HfIrIn5 (space group P4/mmm, #123) was studied in DFT-PBEsol (remark: without LO-TO splitting), where its highest zone-center phonon equals 188 cm-1. CaAlBSnO6 (space group R3, #146) was studied in DFT-HSE06, where its electron effective mass equals 0.51 m_e. Within DFT-PBEsol, VFe5Al4 (space group P4/mmm) is found to have a formation energy of -0.39 eV/atom. Ta2V4FeIr (space group Pm, #6) ([010] axis strained uniaxially by +0.5%) was studied in PET-OMat-S (machine-learned potential), where its energy relative to the unstrained cell equals 0.333 meV/atom and its uniaxial stress, positive in tension equals 1.502 GPa.